{"formula": "ordered Cd₀.₅Hg₀.₅S₀.₅Te₀.₅", "sg": "No. 160", "xc": "Stillinger-Weber (force field)", "shear modulus (Hill average) [GPa]": 20.51, "Young's modulus (Hill average) [GPa]": 54.01, "elastic constant C11 [GPa]": 75.02, "elastic constant C12 [GPa]": 34.39, "elastic constant C13 [GPa]": 34.07, "elastic constant C33 [GPa]": 88.02}
{"formula": "ordered Mg₀.₄Zn₀.₆", "sg": "No. 166", "xc": "PET-OMat-S (machine-learned potential)", "shear modulus (Hill average) [GPa]": 18.14, "Young's modulus (Hill average) [GPa]": 48.31, "elastic constant C11 [GPa]": 66.05, "elastic constant C12 [GPa]": 40.44, "elastic constant C13 [GPa]": 30.13, "elastic constant C33 [GPa]": 99.59}
{"formula": "AlB₄N₅", "sg": "No. 119", "xc": "GGA-PBEsol", "shear modulus (Hill average) [GPa]": 268.8, "Young's modulus (Hill average) [GPa]": 636.0, "elastic constant C11 [GPa]": 775.5, "elastic constant C12 [GPa]": 36.63, "elastic constant C13 [GPa]": 176.4}
{"formula": "MnIrRhSn", "sg": "Pmmm", "xc": "MACE-MPA-0 (machine-learned potential)", "remark": "not the ground state", "shear modulus (Hill average) [GPa]": 62.23, "Young's modulus (Hill average) [GPa]": 168.7, "Poisson's ratio (Hill average)": 0.356, "longitudinal speed of sound in a polycrystal [km/s]": 4.724, "transverse speed of sound in a polycrystal [km/s]": 2.236, "elastic Debye temperature [K]": 299.6}
{"formula": "In₃P₂Sb", "sg": "No. 8", "xc": "PET-OMAD-S (machine-learned potential)", "shear modulus (Hill average) [GPa]": 24.41, "Young's modulus (Hill average) [GPa]": 63.61, "Poisson's ratio (Hill average)": 0.303, "Vickers hardness (empirical estimate) [GPa]": 3.685, "longitudinal speed of sound in a polycrystal [km/s]": 4.083, "transverse speed of sound in a polycrystal [km/s]": 2.170}
{"formula": "CuAg₂SbS₄", "sg": "No. 82", "xc": "PET-OMAD-S (machine-learned potential)", "shear modulus (Hill average) [GPa]": 14.99, "Young's modulus (Hill average) [GPa]": 41.73, "elastic constant C11 [GPa]": 78.58, "elastic constant C12 [GPa]": 61.57, "elastic constant C13 [GPa]": 57.20, "elastic constant C33 [GPa]": 70.75}
{"formula": "Sr2BrCl3", "sg": "P-4m2", "xc": "r2SCAN meta-GGA", "shear modulus (Hill average) [GPa]": 12.71, "Young's modulus (Hill average) [GPa]": 34.10, "highest zone-centre vibration of the computed cell [cm⁻¹]": 192.7, "energy of mixing from SrCl2 and SrBr2 in the Fm-3m structure [meV/atom]": 11.71, "Poisson's ratio (Hill average)": 0.342, "longitudinal speed of sound in a polycrystal [km/s]": 3.970}
{"formula": "rock-salt yttrium arsenide", "sg": "No. 225", "xc": "r2SCAN meta-GGA", "shear modulus (Hill average) [GPa]": 57.45, "Young's modulus (Hill average) [GPa]": 139.7, "elastic constant C11 [GPa]": 189.5, "elastic constant C12 [GPa]": 27.97, "elastic constant C44 [GPa]": 45.61, "highest zone-centre vibration of the computed cell [cm⁻¹]": 196.1}
{"formula": "scandium indium yttrium nitride Sc₂InYN₄", "sg": "No. 65", "xc": "PET-OMAD-S (machine-learned potential)", "shear modulus (Hill average) [GPa]": 115.0, "Young's modulus (Hill average) [GPa]": 285.9, "Poisson's ratio (Hill average)": 0.243, "longitudinal speed of sound in a polycrystal [km/s]": 7.582, "transverse speed of sound in a polycrystal [km/s]": 4.418, "elastic Debye temperature [K]": 631.8}
{"formula": "TlGeSbI₆", "sg": "No. 149", "xc": "PET-OMat-S (machine-learned potential)", "shear modulus (Hill average) [GPa]": 5.13, "Young's modulus (Hill average) [GPa]": 13.43, "elastic constant C11 [GPa]": 21.53, "elastic constant C12 [GPa]": 10.69, "elastic constant C13 [GPa]": 7.85, "elastic constant C33 [GPa]": 13.83}
{"formula": "yttrium nickel germanide YNiGe", "sg": "No. 194", "xc": "PET-OMat-S (machine-learned potential)", "shear modulus (Hill average) [GPa]": 43.84, "Young's modulus (Hill average) [GPa]": 114.1, "elastic constant C11 [GPa]": 185.3, "elastic constant C12 [GPa]": 85.18, "elastic constant C13 [GPa]": 76.01, "elastic constant C33 [GPa]": 89.82}
{"formula": "CuGePTe", "sg": "R3m", "xc": "SevenNet-0 (machine-learned potential)", "shear modulus (Hill average) [GPa]": 5.92, "Young's modulus (Hill average) [GPa]": 17.18, "elastic constant C11 [GPa]": 68.88, "elastic constant C12 [GPa]": 61.41, "elastic constant C13 [GPa]": 51.04, "elastic constant C33 [GPa]": 70.27}
{"formula": "ordered Zn₀.₂Cd₀.₈S₀.₂Se₀.₈", "sg": "No. 44", "xc": "PET-OMat-S (machine-learned potential)", "shear modulus (Hill average) [GPa]": 17.88, "Young's modulus (Hill average) [GPa]": 47.74, "Poisson's ratio (Hill average)": 0.335, "longitudinal speed of sound in a polycrystal [km/s]": 3.737, "transverse speed of sound in a polycrystal [km/s]": 1.861, "elastic Debye temperature [K]": 205.3}
{"formula": "cesium auride oxide", "sg": "No. 221", "xc": "GGA-PBEsol", "shear modulus (Hill average) [GPa]": 6.81, "Young's modulus (Hill average) [GPa]": 17.86, "elastic constant C11 [GPa]": 26.75, "elastic constant C12 [GPa]": 10.20, "elastic constant C44 [GPa]": 5.98, "Poisson's ratio (Hill average)": 0.311}
{"formula": "barium copper oxide BaCu₂O₃", "sg": "No. 65", "xc": "GGA-PBEsol", "shear modulus (Hill average) [GPa]": 43.36, "Young's modulus (Hill average) [GPa]": 113.1, "Poisson's ratio (Hill average)": 0.305, "longitudinal speed of sound in a polycrystal [km/s]": 5.110, "transverse speed of sound in a polycrystal [km/s]": 2.709, "elastic Debye temperature [K]": 368.5}
{"formula": "CaMg2As2O8", "sg": "P-3", "xc": "MACE-MPA-0 (machine-learned potential)", "shear modulus (Hill average) [GPa]": 25.75, "Young's modulus (Hill average) [GPa]": 68.87, "elastic constant C11 [GPa]": 117.9, "elastic constant C12 [GPa]": 54.45, "elastic constant C13 [GPa]": 45.90, "elastic constant C33 [GPa]": 108.6}
{"formula": "Cs3KRb2Au3I3", "sg": "Cm", "xc": "GGA-PBEsol", "shear modulus (Hill average) [GPa]": 4.76, "Young's modulus (Hill average) [GPa]": 12.40, "Poisson's ratio (Hill average)": 0.302, "longitudinal speed of sound in a polycrystal [km/s]": 1.889, "transverse speed of sound in a polycrystal [km/s]": 1.006}
{"formula": "Ni₆Au₃Zn₂Cu intermetallic", "sg": "No. 12", "xc": "PET-OMat-S (machine-learned potential)", "shear modulus (Hill average) [GPa]": 49.54, "Young's modulus (Hill average) [GPa]": 134.8, "highest zone-centre vibration of the computed cell [cm⁻¹]": 232.6, "energy of mixing from Ni2AuZn and Ni2AuCu in the P4/mmm structure [meV/atom]": 5.286, "Poisson's ratio (Hill average)": 0.360, "longitudinal speed of sound in a polycrystal [km/s]": 4.343}
{"formula": "ordered HgS₀.₇₅Te₀.₂₅", "sg": "No. 115", "xc": "GGA-PBEsol", "shear modulus (Hill average) [GPa]": 12.99, "Young's modulus (Hill average) [GPa]": 36.11, "elastic constant C11 [GPa]": 81.69, "elastic constant C12 [GPa]": 35.11, "elastic constant C13 [GPa]": 48.56, "elastic constant C33 [GPa]": 63.36}
{"formula": "anatase titanium dioxide", "sg": "No. 141", "xc": "r2SCAN meta-GGA", "shear modulus (Hill average) [GPa]": 63.27, "Young's modulus (Hill average) [GPa]": 171.4, "elastic constant C11 [GPa]": 370.1, "elastic constant C12 [GPa]": 150.2, "elastic constant C13 [GPa]": 150.0, "elastic constant C33 [GPa]": 207.8, "experimental value": "TiO2 (rutile, P42/mnm): shear modulus = 112.4 GPa (298 K, isotropic average), Young's modulus = 283 GPa (ceramic)"}
{"formula": "Ni₃PtAu₄ intermetallic", "sg": "No. 166", "xc": "MACE-MPA-0 (machine-learned potential)", "shear modulus (Hill average) [GPa]": 47.21, "Young's modulus (Hill average) [GPa]": 129.1, "elastic constant C11 [GPa]": 229.8, "elastic constant C12 [GPa]": 135.7, "elastic constant C13 [GPa]": 119.1, "elastic constant C33 [GPa]": 251.4}
{"formula": "rubidium zinc antimonide RbZnSb", "sg": "No. 194", "xc": "PET-MAD-S 1.6 (machine-learned potential)", "shear modulus (Hill average) [GPa]": 19.85, "Young's modulus (Hill average) [GPa]": 47.84, "elastic constant C11 [GPa]": 78.68, "elastic constant C12 [GPa]": 20.33, "elastic constant C13 [GPa]": 7.66, "elastic constant C33 [GPa]": 36.08}
{"formula": "V₃NbTa₂AsP₅", "sg": "No. 8", "xc": "SevenNet-0 (machine-learned potential)", "shear modulus (Hill average) [GPa]": 63.31, "Young's modulus (Hill average) [GPa]": 168.3, "highest zone-centre vibration of the computed cell [cm⁻¹]": 352.3, "energy of mixing from Ta2Nb4AsP5 and Ta2V4AsP5 in the Cm structure [meV/atom]": -3.278, "Poisson's ratio (Hill average)": 0.329, "longitudinal speed of sound in a polycrystal [km/s]": 5.685}
{"formula": "La₂PtAu intermetallic", "sg": "No. 123", "xc": "GGA-PBEsol", "shear modulus (Hill average) [GPa]": 17.83, "Young's modulus (Hill average) [GPa]": 50.01, "elastic constant C11 [GPa]": 117.4, "elastic constant C12 [GPa]": 70.66, "elastic constant C13 [GPa]": 69.97, "elastic constant C33 [GPa]": 111.2}